[CCSD(T)//ωB97X-D3(BJ)] gas-phase electron-impact dissociative ionization CdF2 + e⁻ → F⁺ + CdF + 2e⁻ (remark: not checked against measurements): thermodynamic threshold energy at 0 K = 21.76 eV
[PBEsol (partly with r2SCAN force constants) + T-matrix and Boltzmann transport] alpha-Al2O3 (R-3c), N on O's site, charge +5, N relaxed off the site, like an interstitial beside a vacancy, no free-carrier scattering, 1e20 defects/cm³, averaged over directions (remark: the same calculation in r2SCAN missed its lab check on dopants that give free carriers; the defect's scattering is probably a little low): suppression of the phonon thermal conductivity at 300 K = 36 %, excess thermal resistivity at 300 K = 15 m K/kW